Compound, Space group, Method, Energy of formation [eV per atom]
BaBiSe2F, P4/nmm, optB86b-vdW, -1.83